Computed values

DFT (r2SCAN) predicts that Y3Pt4Si4 in Immm, No. 71 has a net moment of 0.00 μB/atom.